- Y_W with an adjacent S vacancy in freestanding single-layer 2H-WS2: HSE (remark: the spin is unsure; such sites, shapes and spins missed their lab check) total spin magnetization for charge state 0 1 μ_B
- gaseous CoOCl2, name: dichlorooxocobalt: ωB97X-D3(BJ) Co–O interatomic distance 1.562 Å, center–ligand internuclear distance R(Co–Cl) 2.077 Å, chlorine–cobalt–chlorine angle 145 degrees, Cl–Co–O interatomic angle 108 degrees